HSE06 hybrid DFT gives t-phase Hf0.25Zr0.75O2 (space group P42/nmc) with 3.12 cation% Ge (stress-free, one quasi-random Zr24Hf7GeO64 cell) (remark: not checked against measurements) a calculated band gap (counting any defect levels) of 5.84 eV.
DFT-LDA predicts that boron-doped AlN, hexagonal BN-like polymorph with planarity enforced, 16.7% cation-site doping (clamped to the wurtzite phase's (0001) plane at -2% biaxial strain, one quasi-random Al40B8N48 cell) (remark: the same calculation in HSE06 missed its lab check) has a calculated band gap (counting any defect levels) of 3.33 eV.